First-principles data

Task: estimate the HSE06@PBE result for orthorhombic ordered In₀.₅Al₀.₅P₀.₅As₀.₅ [No. 25] (-4.5% biaxial strain in the (001) plane).
Answer: calculated smallest direct gap 1.878 eV